Calculated properties

* a shorted capacitor of polar (Pca21) ZrO2 (001) between Al(110) electrodes, 8 cation planes thick, fcc Al strained to fit the film, abrupt single-domain model, polarization counted from cubic fluorite, polarized from bottom to top, with one O moved from the film's outermost layer into the electrode at the bottom interface, one per 80 Å², neutral cell: PBEsol on r2SCAN+rVV10 geometries (remark: the same calculation in r2SCAN+rVV10 missed its lab check; the electrode is strained by up to 6.5%; an electrode reconstructed) E(O moved into electrode) − E(O on its original site) 0.76 eV
* a shorted capacitor of polar (Pca21) HfO2 (001) between RuAl(110) electrodes, 8 cation planes thick, CsCl-type RuAl strained to fit the film, abrupt single-domain model, polarization counted from cubic fluorite, polarized from bottom to top, with one O moved from the film's outermost layer into the electrode at the bottom interface, one per 79 Å², neutral cell: PBEsol with a finer k-mesh on r2SCAN+rVV10 geometries (remark: the same calculation in r2SCAN+rVV10 missed its lab check) E(O moved into electrode) − E(O on its original site) 2.25 eV